DFT results

bare Cu(111), surface Cu atom (bonded to 9 Cu, and to Si of the adsorbate; 0.1 Å above the adsorbate-free surface's top heavy atom; one of 2 alike) beside the adsorbed product of the step SiMe3(NMe2) → SiMe3* + NMe2*, coverage 1.14 per nm² by RPBE ΔSCF on r2SCAN+rVV10 geometries (remark: its lab check passed, but had no case like this; the product may have lower forms) => Fermi-referenced Cu 2p3/2 XPS binding energy calibrated to a single measured peak 932.70 eV, Cu 2p3/2 binding energy shift relative to the substrate peak -0.11 eV